Q: What does r2SCAN+SOC give for Ru substituting for Ir in CaIrPtSi2 (space group Cmme) (1 in 6)?
A: The electronic density of states near the Fermi level (within about 0.4 eV) is 0.361 states/eV per atom.

Task: estimate the r2SCAN meta-GGA result for a (100) slab of ordered SrZr₀.₅Ti₀.₅O₃ (space group I4/m) (5.6 Å thick film).
Answer: surface energy σ 1.1 J m⁻²

Q: What does r2SCAN meta-GGA give for O_Cl (2-fold site) in Tl₂MgCl₄ (space group C2/m) (12.5% O-doped)?
A: The net spin magnetic moment per cell is 1 μ_B and the maximum atom-resolved spin moment is 0.833 μ_B.

Task: estimate the GGA-PBEsol result for PtCs₃O₄ (space group I4/mmm).
Answer: V/N 22 A^3/atom

Task: estimate the r2SCAN+rVV10 result for the (100) surface of Cd3Zn2S2Te3 (space group Imm2) (8.6 Å film).
Answer: ionisation energy 5.4 eV

Q: What does MACE-MPA-0 (machine-learned potential) give for W3Sn (space group Pm-3n)?
A: The V/N is 17 A^3/atom.

Task: estimate the GGA-PBEsol result for a neutral Ga-on-Mn antisite in TaMnGa2 (space group P4/mmm) (32-atom cell).
Answer: electronic density of states near the Fermi level (within about 0.4 eV) 0.518 states/eV per atom, spin polarisation of the electronic states near the Fermi level -7.11 %, net spin magnetic moment per cell 17.82 μ_B and maximum atom-resolved spin moment 2.740 μ_B

Q: What does MACE-MPA-0+D3(BJ) (machine-learned potential) give for a sheet of GeSbSe (space group C2/m) (N = 2 layers)?
A: The cleaving energy is 0.5 J m⁻².

Q: What does r2SCAN meta-GGA give for BiSr₈Sb₂AsBr₄ (space group Pm)?
A: The direction-averaged hole mass m_h (harmonic mean) is 0.593 m_0 and the enthalpy of mixing ΔH_mix from the P21/m end members Sr₄SbAsBr₂ and Sr₄BiSbBr₂ is 3.694 meV atom⁻¹.

Task: estimate the r2SCAN+SOC result for a (010) slab of Rh₆Zr₅Sc (space group Cmmm) (13.8 Å thick film) (remark: doubtful: it includes the strain energy of another functional's geometry).
Answer: surface energy σ 1.5 J m⁻²

Task: estimate the GGA-PBEsol result for a (110) slab of SnNiNb (space group F4̄3m) (10.5 Å thick film).
Answer: workfunction 4.6 eV

Task: estimate the OFR2 result for Sn₂Fe₂OsRuZr₂ (space group P4̄2m) (remark: doubtful: it includes the strain energy of another functional's geometry).
Answer: enthalpy of mixing ΔH_mix from the P4̄3m end members ZrRuFeSn and ZrOsFeSn -1.325 meV atom⁻¹

Task: estimate the r2SCAN meta-GGA result for WNb₂SiGe₅ (space group C2).
Answer: V/N 16 A^3/atom

Q: What does HSE06 hybrid DFT give for a (112̄0) slab of Ga₂InBAs₄ (space group R3m) (7.8 Å thick film) (remark: doubtful: it includes the strain energy of another functional's geometry)?
A: The surface energy σ is 0.4 J m⁻².

Task: estimate the HSE06 hybrid DFT result for Se_O (site 4 of 8) in ordered Hf₀.₅Ti₀.₅NbO₄ (space group Pm) (1-in-16 replacement).
Answer: electronic density of states near the Fermi level (within about 0.4 eV) 0.131 states/eV per atom

Q: What does r2SCAN meta-GGA give for V_W⁰ (site 2 of 6) in W₁₄TaZr (space group Cmmm) (32-atom simulation cell)?
A: The mean outward relaxation of the nearest neighbours around the defect is -0.035 Å and the largest host-atom relaxation distance is 0.047 Å.

Task: estimate the BLYP result for Ru_Cu in CuSrO₂ (space group Cmcm) (1-in-8 replacement) (remark: doubtful: it includes the strain energy of another functional's geometry).
Answer: substitutional energy 0.5 eV

Q: What does r2SCAN meta-GGA give for a (112̄0) slab of CuAgF₆ (space group R3̄) (7.9 Å thick film)?
A: The magnetic moment per atom is 0.0 μB per atom.

Q: What does HSE06 hybrid DFT give for NaO₂Cl (space group C2/c)?
A: The theoretical min. direct gap is 4.409 eV.

Q: What does PET-OMAD-S (machine-learned potential) give for a (110) slab of Au₅Ta (space group P4/mmm) (4.1 Å thick film)?
A: The surface energy σ is 1.5 J m⁻².

Q: What does r2SCAN meta-GGA give for Rb2ThPbS4 (space group P2/m)?
A: The a is 7.444 Å, the lattice parameter b is 4.274 Å, the unit-cell parameter c is 8.004 Å and the β angle of the conventional unit cell is 107.6 °.

Q: What does PET-MAD-S 1.6 (machine-learned potential) give for Ge_Ti in NiAs-type titanium(II) selenide (1-in-18 replacement)?
A: The substitutional energy is 3.1 eV.

Task: estimate the HSE12s result for a (112̄0) slab of PdLaSi (space group P6₃/mmc) (8.4 Å thick film).
Answer: electronic density of states near the Fermi level (within about 0.2 eV) 0.806 states/eV per atom

Q: What does r2SCAN meta-GGA give for a neutral Ga vacancy (site 1 of 3) in Ba2Pd3Ga4Sn (space group C222) (30-atom cell, from the pure elements)?
A: The E_f is 1.2 eV.

Q: What does r2SCAN+rVV10 give for the (100) surface of RbCrI3 (space group C2/m) (20.4 Å film) (remark: doubtful: it includes the strain energy of another functional's geometry)?
A: The surface energy σ is 0.2 J m⁻².

Q: What does HSE06+D3(BJ) give for SnV₃Se₈ (space group P3̄m1)?
A: The theoretical energy band gap is 0.0 eV.

Q: What does N12-SX give for AuCuRb₂Cl₆ (space group I4/mmm)?
A: The theoretical energy band gap is 1.4 eV.

Task: estimate the GGA-PBEsol result for a (010) slab of Nb₂Fe₂O₇ (space group C2/m) (12.1 Å thick film).
Answer: theoretical energy band gap 0.3 eV

Q: What does r2SCAN meta-GGA give for CrMoWC₃ (space group Amm2)?
A: The bulk modulus B_0 is 366 GPa.

Q: What does GGA-PBEsol give for ordered Ga₀.₂₅Al₀.₇₅Sb₀.₂₅P₀.₂₅As₀.₅ (space group Amm2)?
A: The ΔE_f is -0.3 eV/atom.

Q: What does HSE06 hybrid DFT give for Zr₄C₂SbS (space group P6̄m2)?
A: The electronic density of states near the Fermi level (within about 0.4 eV) is 0.309 states/eV per atom.

Task: estimate the r2SCAN meta-GGA result for V_Sn⁰ (site 1 of 3) in Sn₄Au₃AgLa₂ (space group P4̄m2) (30-atom simulation cell).
Answer: mean outward relaxation of the nearest neighbours around the defect 0.015 Å and largest host-atom relaxation distance 0.168 Å